Calculated properties

According to PBEsol ΔSCF on r²SCAN+rVV10 geometries, a Cl atom (in Cl3Mo; bonded to Mo, and to 3 Mo of the surface) of the adsorbed product of the step MoCl4* → MoCl3* + Cl* (earlier: MoCl5 dissociates at its bond to Cl) on Mo(110) (clean surface) (coverage 0.89 per nm²) (remark: its lab check passed, but had no case like this; the product may have lower forms) has an EB(Cl 2p3/2) (EF = 0, calibrated to one experimental line) of 199.61 eV.
At the RPBE ΔSCF on r²SCAN+rVV10 geometries level, a Cl atom (in ClIn; bonded to In) of reacted InCl3 (split into ClIn (on Ru) and 2 × Cl (on Ru)) on bare Ru(0001) (coverage 0.99 per nm²) (remark: its lab check passed, but had no case like this; other products may be lower; a charge-transfer final state, so the main line may lie higher) shows an EB(Cl 2p3/2) (EF = 0, calibrated to one experimental line) of 198.10 eV.
At the r²SCAN ΔSCF on r²SCAN+rVV10 geometries level, a Cl atom (in Cl3Hf; bonded to Hf, and to Al of the surface) of reacted HfCl4 (split into Cl3Hf (on Al and O) and Cl (on Al)) on bare amorphous Al2O3 (coverage 0.90 per nm²) (remark: its lab check passed, but had no case like this; one small patch, and a learned potential made the glass; other products may be lower) shows a BE(Cl 2p3/2) relative to E_vac of the surface prior to adsorption (single-line experimental calibration) of 206.15 eV.
At the HSE06 ΔSCF on r²SCAN+rVV10 geometries level, a Cl atom (bonded to Si of the surface; one of 2 alike) of reacted Cl2 (split into 2 × Cl (on Si)) on dimerized Si(100) (2×1) fully covered by OH/H pairs, one per dimer, with the OH groups in line along one side of the row (coverage 0.85 per nm²) (remark: other products may be lower) shows a BE(Cl 2p3/2) relative to E_vac of the surface prior to adsorption (single-line experimental calibration) of 203.79 eV.
According to HSE06 ΔSCF on r²SCAN+rVV10 geometries, a Cl atom (bonded to Sn; 4.5 Å above the adsorbate-free surface's top heavy atom) of intact adsorbed SnCl4 on α-cristobalite SiO2(101) with 4.9 single silanols per nm² (coverage 0.61 per nm²) (remark: its lab check passed, but had no case like this) has a BE(Cl 2p3/2) relative to E_vac of the surface prior to adsorption (single-line experimental calibration) of 204.71 eV.
At the HSE06 ΔSCF on r²SCAN+rVV10 geometries level, a Cl atom (in Cl3Ti; bonded to Ti, and to Hf of the surface; one of 2 alike) of the adsorbed product of the step O-H* + TiCl4 → O-TiCl3* + HCl on monoclinic HfO2(-111) hydroxylated to 2.3 bridged and 2.3 terminal OH groups/nm² (coverage 0.76 per nm²) (remark: its lab check passed, but had no case like this; the product may have lower forms) shows a BE(Cl 2p3/2) relative to E_vac of the surface prior to adsorption (single-line experimental calibration) of 203.98 eV.